{"compound": "amorphous InGaZnO4 quenched at 270 K/ps", "system": "O atom (bonded to 1 In and 3 Zn; 2.70 Å from the defect) at an O vacancy holding one H (charge +1; as H on metal; the missing O was bonded to 2 In, 1 Ga and 1 Zn; nearest metals Ga at 1.8 Å, In at 2.2 Å, In at 2.3 Å, Zn at 2.4 Å and In at 3.6 Å)", "method": "DFT (r2SCAN)", "remark": "such values missed their lab check; a learned potential made the glass", "¹⁷O quadrupole coupling C_Q (eQV_zz/h) [MHz]": 3.05, "quadrupole asymmetry parameter η": 0.37}